Simulation summary

Q: What does PBE give for tetragonal Ba$_3$HfTi$_2$O$_9$ [P4mm, #99]?
A: The electron effective mass is 0.68 mₑ.

Task: estimate the PBE+D3 result for monoclinic InGa$_2$Al$_3$N$_6$ [Cm, #8] (-1.2% equibiaxial strain in (010)).
Answer: electron effective mass 0.24 mₑ

Task: estimate the PBEsol result for Sr2ZrSnO6 [I4/m] (+0.75% biaxial strain in the (100) plane) (remark: doubtful).
Answer: electron effective mass 0.50 mₑ

Task: estimate the MS2 result for ZrGeSi2O8 [C2/m] (at 8 GPa).
Answer: electron effective mass 1.01 mₑ

Q: What does GFN1-xTB (tight binding) give for monoclinic SnGeSi$_{10}$ [Cm, #8] (remark: doubtful: the gap is so narrow that the bands may be inverted)?
A: The electron effective mass is 0.42 mₑ.

Task: estimate the PBE result for CdS [P63mc].
Answer: electron effective mass 0.12 mₑ
As measured, CdS (phase not stated) has an electron mass of 0.21 m_e (averaged effective mass).

Task: estimate the PBEsol result for rhombohedral Li$_6$SbBi [R$\bar{3}$m, #166] (+0.5% equibiaxial strain in (0001)).
Answer: electron effective mass 0.35 mₑ

Task: estimate the PBEsol result for Pb2BiTaO6 [Amm2] (-0.75% biaxial strain in the (001) plane).
Answer: electron effective mass 0.52 mₑ

Q: What does PBE give for AgInMo2O8 [I-4]?
A: The electron effective mass is 0.98 mₑ.

Task: estimate the LDA result for orthorhombic GeSi$_3$ [Pmm2, #25] (3 GPa) (remark: doubtful: the gap is so narrow that the bands may be inverted).
Answer: electron effective mass 0.32 mₑ

Task: estimate the r²SCAN result for monoclinic Ge$_2$Sc$_2$SeTe$_4$ [Cm, #8] (remark: doubtful).
Answer: electron effective mass 0.83 mₑ

Q: What does PBE give for monoclinic Ge$_3$Si$_3$N$_8$ [C2, #5] (+2% equibiaxial strain in (010))?
A: The electron effective mass is 0.32 mₑ.

Q: What does r²SCAN give for monoclinic NaInW$_2$O$_8$ [P2, #3] (using the CuInW$_2$O$_8$ cell parameters)?
A: The electron effective mass is 2.22 mₑ.

Q: What does PBE give for orthorhombic Pb$_2$PTaO$_6$ [Amm2, #38] (remark: doubtful)?
A: The electron effective mass is 0.48 mₑ.

Q: What does LDA give for monoclinic Rb$_2$GeSe$_3$ [C2/m, #12] (under uniaxial strain of -1.6% in the [001] direction)?
A: The electron effective mass is 0.91 mₑ.

Task: estimate the LDA result for demicheleite-(I) (BiSI) (uniaxial [100] strain of -4.5%, laterally clamped).
Answer: electron effective mass 0.26 mₑ

Task: estimate the PBE+D3 result for monoclinic SiO$_2$ [Cc, #9] (under uniaxial strain of -3% in the [100] direction).
Answer: electron effective mass 0.79 mₑ
Measurements on SiO2 (amorphous) find an electron mass of 0.5 m_e (film, tunnelling effective mass, thermally grown thin oxide, Fowler-Nordheim tunnelling).

Q: What does GLLB-SC give for monoclinic GeSiO$_4$ [P2$_1$/c, #14] (under uniaxial strain of +1% in the [001] direction)?
A: The electron effective mass is 0.38 mₑ.

Task: estimate the PBEsol+D3 result for cubic MgCdIn$_4$O$_8$ [F$\bar{4}$3m, #216].
Answer: electron effective mass 0.18 mₑ

Task: estimate the PBEsol result for 19H-SiC (under uniaxial strain of +1.5% in the [0001] direction).
Answer: electron effective mass 0.41 mₑ
Experimentally, unstrained SiC (phase not stated) has an electron mass of 0.6 m_e.

Q: What does PBEsol give for monoclinic La$_4$O$_4$SSe [P2/m, #10] (+2.4% equibiaxial strain in (001)) (remark: doubtful)?
A: The electron effective mass is 0.89 mₑ.

Q: What does rev-vdW-DF2 give for monoclinic Mg$_4$ZrSnO$_8$ [P2/m, #10] (+3% equibiaxial strain in (001))?
A: The electron effective mass is 0.38 mₑ.

Task: estimate the LDA result for monoclinic Hf$_2$TiGeO$_8$ [Cm, #8].
Answer: electron effective mass 5.09 mₑ

Q: What does SCAN give for tetragonal LaHf$_2$TaO$_8$ [I$\bar{4}$, #82] (remark: doubtful)?
A: The electron effective mass is 2.17 mₑ.

Q: What does PBE give for monoclinic LaY$_5$O$_9$ [Cm, #8]?
A: The electron effective mass is 1.12 mₑ.

Q: What does PBE give for tetragonal CdAlTlTe$_4$ [I$\bar{4}$, #82] (using the CdAlInTe$_4$ cell parameters) (remark: doubtful)?
A: The electron effective mass is 0.36 mₑ.

Task: estimate the WC result for orthorhombic Ga$_3$Al$_3$P$_5$As [Pmm2, #25] (remark: doubtful).
Answer: electron effective mass 0.41 mₑ

Task: estimate the LDA result for tetragonal Li$_4$WO$_4$ [I4/mmm, #139].
Answer: electron effective mass 1.42 mₑ

Q: What does PBE give for wolframite NiWO$_4$?
A: The electron effective mass is 0.93 mₑ.

Task: estimate the PBEsol result for rhombohedral Cs$_4$InNbBr$_{12}$ [R$\bar{3}$m, #166] (under uniaxial strain of +1.6% in the [11$\bar{2}$0] direction) (remark: doubtful).
Answer: electron effective mass 2.59 mₑ

Q: What does PBE give for tetragonal CdZn$_4$S$_5$ [I$\bar{4}$m2, #119]?
A: The electron effective mass is 0.16 mₑ.

Task: estimate the PBE result for Li2AgBr3 [C2/m].
Answer: electron effective mass 0.32 mₑ